DFT results

Task: estimate the LC-ωPBE-D3(BJ)/SMD//B3LYP-D4 with no outer waters result for the aqueous conversion of [Sn(C2H8NO)(OH)(H2O)3]²⁺ (roughly square pyramidal, singlet, ligand bound by 1 alcohol OH, protonated at amine N and coordinated alcohol O) to [Sn(C2H8NO)(OH)(H2O)2]²⁺ (seesaw, singlet, ligand bound by 1 alcohol OH, protonated at amine N and coordinated alcohol O) (balanced by liquid water; ligand, in any protonation state: ethanolamine) (remark: not checked against measurements).
Answer: ΔG⦵ at 25 °C -2.4 kJ mol⁻¹

Task: estimate the r²SCAN+rVV10 result for the reaction Y-O + HF → Y-F + H-O of one molecule with one Y-O bond in amorphous Y2Si2O7 (at one 2.19 Å bond picked as typical, with the attacked Y bonded to 7 O, and the leaving O to 1 Si and 2 Y at angles of 97° and 123° to the bond, in the product) (remark: a learned potential made the glass; other bonds change too; the molecule falls apart with no barrier; the attacked bond doesn't fully break).
Answer: Bader charge on the attacked Y atom 2.28 e, QTAIM charge of the leaving O atom -1.42 e, Bader charge on the F atom of the molecule -0.80 e and partial charge (Bader) on the transferred H 0.64 e